[DFT (PBEsol)] ordered Mg₀.₅Zn₀.₅S₀.₅Se₀.₅ (space group P3m1), (0001) plane strained biaxially by -1.2%: volume per atom = 22.2 Å^3/atom